Within PBEsol, the (10-10) Fe2Co2PtNi surface (space group #164) (t_film = 10.5 Å) is found to have a work function of 4.35 eV. the (100) W6Ag surface (space group #12) (t_film = 9.4 Å) was studied in HSE06, where its work function equals 4.04 eV. Within HSE06, the (100) ordered Zr0.25Ti0.75N surface (space group #139) (t_film = 6.5 Å) is found to have a work function of 2.46 eV. Within PBEsol, the (110) AgCuIn2Bi2 surface (space group #22) (t_film = 4.8 Å) (remark: doubtful) is found to have a work function of 4.11 eV. Within r2SCAN, a (100) film of Au4Cu5Zn (about 13 Å thick (on the ordered crystal's own axes), with Ag for the outermost Au) is found to have a work function of 4.25 eV. A (100) slab of Pd8Au3 (approx. thickness: 8 Å, orientation: {510} (parent cubic basis), substitution: Pt for outermost Pd) was studied in OFR2, where its work function equals 5.19 eV. A (010) slab of Sc2PtPdGa4 (~8 Å thick, indexed on the ordered crystal's axes, outermost Ga replaced by Al) was studied in HSE06, where its work function equals 4.43 eV. The (100) surface of Zr3SiO (space group Cmcm) (7.0 Å film) was studied in HSE12s, where its work function equals 3.07 eV. the (100) Cs2TcBr4I2 surface (space group #139) (t_film = 7.8 Å) was studied in PBEsol, where its work function equals 5.33 eV. the (110) Ta5Fe surface (space group #123) (t_film = 4.5 Å) was studied in PBEsol, where its work function equals 4.49 eV. the (010) Y6CSe5 surface (space group #12) (t_film = 17.8 Å) was studied in r2SCAN+SOC, where its work function equals 2.77 eV. Within PBEsol, a (100) slab of BaMnCoP2 (thickness ~8 Å, Ni replacing the outermost Mn atoms) is found to have a work function of 3.84 eV. Within PBEsol, the (0001) Rh2Cu2Zn3 surface (space group #166) (t_film = 6.0 Å) is found to have a work function of 4.65 eV. Within PBEsol, a (010) film of ScAu5 (about 8 Å thick, with Ni for the outermost Au) is found to have a work function of 4.03 eV. The (010) surface of CrRu5 (space group Cm) (4.0 Å film) was studied in PBEsol, where its work function equals 4.53 eV. A (001) slab of MgHf4N5 (approx. thickness: 9 Å, orientation: {100} (parent cubic basis), substitution: Ca for outermost Mg) was studied in rev-vdW-DF2, where its work function equals 1.86 eV.